Computed values

| Formula | Space group | Case | Functional | Volume [Å³/atom] |
|---|---|---|---|---|
| Cu3VSe2Te2 | R3m | - | PBEsol | 22.7 |
| P2Ir2O7 | Fd-3m | - | MACE-MPA-0 (machine-learned potential) | 10.8 |
| copper gallium aluminum sulfide (Cu2GaAlS4) | P1 | - | r2SCAN | 18.5 |
| CaCd2SSe2 | Imm2 | - | HSE06 | 29.7 |
| gold gallium selenide (AuGaSe2) | R-3m | - | PET-OMAD-S (machine-learned potential) | 23.2 |
| Ta-Cu compound TaCu3 | Fm-3m | - | PBEsol | 13.0 |
| YCoNi3Sn6 | Cm | -3% biaxial strain in the (001) plane | MACE-MPA-0 (machine-learned potential) | 19.1 |
| La4Sc4Ge4CN | Cmmm | uniaxial strain ε = +1.6% along [100] | PET-OMat-S (machine-learned potential) | 23.0 |
| HfSi3C4 | Amm2 | Pm configuration | PET-OMat-S (machine-learned potential) | 11.9 |
| W-Pd-Pt compound WPd2Pt | I4/mmm | +4.5% equibiaxial strain in (001) | MACE-MPA-0 (machine-learned potential) | 15.8 |
| zirconium telluride (ZrTe2) | P6_3mc | - | rev-vdW-DF2 | 30.5 |
| Fe7SnAl4 | P-3m1 | - | PBEsol | 12.4 |
| BSb | P4_2/mnm | - | PBEsol+D3(BJ) | 18.4 |
| GdCdAsO | P4/nmm | -2.4% equibiaxial strain in (001) | r2SCAN | 18.8 |
| sodium barium arsenide (Na4BaAs2) | R-3m | +3% equibiaxial strain in (10-10) | HSE06 | 28.2 |
| n = 3 Ruddlesden-Popper Ba4Pb3O10 | - | - | r2SCAN | 16.6 |